Calculated properties

orthorhombic Al4CO4 (Cmc2_1), +2% uniaxial deformation along [010]
functional: r²SCAN
maximum distance from C to its first-shell neighbors: 1.960 Å
average transverse strain: -0.519 %